Computed values

Crystal & Symmetry & System & Method & Remark & Result \\
\hline
K3TiNb2O9 & P-3m1 & neutral Nb vacancy, 30-atom cell & DFT (LDA) & - & density of states within about 0.4 eV of the Fermi level 0.396 states/eV per atom \\
NiSi2 & - & (311) film, about 15 Å thick, with Sn for the outermost Si & hybrid DFT (HSE06) & - & calculated band gap 0.00 eV \\
Lu$_2$ZrO$_5$ (lutetium zirconium oxide) & Cmcm & (010)-oriented surface, 10.9 Å thick & HISS+SOC & - & calculated band gap 5.00 eV \\
YAsTe & P4/nmm & neutral As-on-Te antisite, 48-atom cell, from the pure elements & r2SCAN+SOC & doubtful: it includes the strain energy of another functional's geometry & defect formation energy 0.84 eV \\
HfZrTaS$_6$ (hafnium zirconium tantalum sulfide) & - & arsenic substitutional on sulfur (next to 1 Hf and 2 Zr) in a sheet, 1 in every 18 substituted & DFT-PBEsol & doubtful & density of states within about 0.4 eV of the Fermi level 0.300 states/eV per atom \\
FeRh$_2$Pt intermetallic & P4/mmm & - & HISS & - & density of states within about 0.4 eV of the Fermi level 0.432 states/eV per atom; spin polarisation near the Fermi level 18.63 %; largest spin moment on one atom 3.766 μB \\
Ca$_2$Au$_2$Al intermetallic & - & (100) film, thickness ≈ 15 Å, indices referred to the ordered cell, Ag substituted for the outermost Au & DFT (r2SCAN) & - & work function 2.81 eV \\
Cr$_5$Al intermetallic & Cmmm & - & DFT-PBEsol & doubtful & lowest optical phonon at the zone centre (negative if imaginary) 175.7 cm⁻¹ \\
Y$_5$Ge$_6$ (yttrium germanide) & Cmmm & antimony substitutional on germanium (9-fold site), 1 in every 18 substituted & TM & doubtful: it includes the strain energy of another functional's geometry & substitution energy 0.31 eV \\
Ta$_5$Cr intermetallic & C2/m & (110)-oriented surface, 9.1 Å thick & DFT (r2SCAN) & doubtful & density of states within about 0.2 eV of the Fermi level 1.087 states/eV per atom \\
Sn$_2$BiSbSe$_5$ & Cm & (010)-oriented surface, 11.7 Å thick & DFT (r2SCAN) & - & mean distance to the nearest neighbour 2.694 Å; distance between the film's outermost nuclei 9.306 Å; shortest distance between two atoms 2.568 Å \\
ZrS2I2 & P-1 & - & HSE06+D3 & - & calculated band gap 2.14 eV \\
ThAu2Si2 & I4/mmm & (100) surface, 8.6 Å film & DFT (r2SCAN) & - & work function 4.37 eV \\
Pt2Pd7 & P-31m & (11-20) surface, 7.1 Å film & HISS & - & work function 5.25 eV \\
MnCu$_2$Al Heusler alloy & Fm-3m & (110)-oriented surface, 6.2 Å thick & DFT (r2SCAN) & - & net moment 1.02 μB/atom \\
YbCu$_2$ intermetallic & P6$_3$/mmc & palladium substitutional on copper (site 1 of 2), 1 in every 24 substituted & hybrid DFT (HSE06) & doubtful: it includes the strain energy of another functional's geometry & substitution energy -1.43 eV \\
NbCuTe$_2$ (niobium copper telluride) & P2$_1$/m & - & hybrid DFT (HSE06) & - & calculated band gap 0.00 eV \\
InGaAsSb & P4mm & (110) surface, 13.4 Å film & hybrid DFT (HSE06) & - & density of states within about 0.2 eV of the Fermi level 0.298 states/eV per atom \\
ordered SnS$_{0.5}$Se$_{1.5}$ & Cm & - & PET-OMat-S+D3(BJ) (machine-learned potential) & - & volume 25.0 Å³/atom \\
Cd$_2$ZnS$_2$Te & P3m1 & gallium substitutional on cadmium (next to 4 S), 1 in every 8 substituted & DFT (r2SCAN) & - & lattice constant a 4.189 Å; lattice constant c 10.37 Å; mean distance from the doped site to its 4 nearest neighbours 2.363 Å; change in volume per atom -0.508 % \\
LaSc$_3$I$_4$Br$_4$ & Cm & - & r2SCAN+D3(BJ)-ATM & doubtful: the cell and its end members may not have kept one structure & energy of mixing from ScIBr and LaIBr in the P21/m structure 24.16 meV/atom \\
GaNbO4 & Pnc2 & (010) surface, 9.3 Å film & hybrid DFT (HSE06) & - & surface energy 1.32 J/m2 \\
Ta3Nb2C2N3 & P3m1 & Zr substituting for Ta (site 1 of 3), 1 in 12 & DFT (r2SCAN) & - & substitution energy 0.36 eV \\
Ni$_5$GeAs$_2$ & - & (001) film, thickness ≈ 11 Å, indices referred to the ordered cell, Bi substituted for the outermost As & DFT-PBEsol & - & mean distance to the nearest neighbour 2.391 Å; height between the outermost atoms 11.07 Å; distance from a replaced site to the nearest atom of the rest of the film 2.675 Å \\